DFT results

r2SCAN gives the 12 Zn atoms in amorphous In-Zn oxide (In:Zn = 5:1) (defect-free, quenched sample 3) (remark: not checked against measurements; a learned potential made the glass) a standard deviation over atoms of the initial-state Zn 1s shift of 0.21 eV, a lowest initial-state Zn 1s binding-energy shift (relative to their mean) of -0.33 eV and a highest initial-state Zn 1s binding-energy shift (relative to their mean) of 0.49 eV. r2SCAN predicts that the 48 Zn atoms in amorphous gallium-zinc oxide (1:2 Ga:Zn) (non-defective cell, melt-quench realization 7) (remark: not checked against measurements; a learned potential made the glass) has a standard deviation over atoms of the initial-state Zn 1s shift of 0.31 eV, a lowest initial-state Zn 1s binding-energy shift (relative to their mean) of -0.78 eV and a highest initial-state Zn 1s binding-energy shift (relative to their mean) of 0.62 eV.